Computed values

According to SCAN+rVV10, Pt3MoSe2Te6 (P3m1) has a formation energy per atom of -0.1 eV atom⁻¹. According to HSE, yttrium iridium silicide (Y2IrSi) (Amm2) (+2% [001] uniaxial strain) has a lowest zone-centre optic mode frequency (negative when imaginary) of 92.24 1/cm. According to HSE, Cd5MgS4Te2 (P3m1) has a volume per atom of 28 Å3/atom. According to r²SCAN, LaAlSe2 (P21) has an electron effective mass of 0.52 m_0.